First-principles data

1. one Mn adatom at the A step of Ru(0001), the step with a square microfacet: transition-state theory on r2SCAN+rVV10 with PBEsol's prefactor (remark: this method missed its lab check on barriers; the slab's magnetism may be an artefact) rate constant k(25 °C) per path for descent of the step by hopping 220000 s⁻¹, rate constant k(100 °C) per path for descent of the step by hopping 5.8e+06 s⁻¹, rate constant k(250 °C) per path for descent of the step by hopping 2.4e+08 s⁻¹, rate constant k(400 °C) per path for descent of the step by hopping 1.9e+09 s⁻¹
2. single In adatom at a close-packed step of Ta(110): transition-state theory on RPBE with PBEsol's prefactor (remark: the same calculation in r2SCAN+rVV10 missed its lab check on barriers) rate constant k(25 °C) per path for descent of the step by hopping 28000 s⁻¹, rate constant k(100 °C) per path for descent of the step by hopping 1e+06 s⁻¹, rate constant k(250 °C) per path for descent of the step by hopping 5.9e+07 s⁻¹, rate constant k(400 °C) per path for descent of the step by hopping 5.7e+08 s⁻¹